First-principles data

- ordered Na0.75Li0.25 (No. 71): r2SCAN net moment 0.0 μB/atom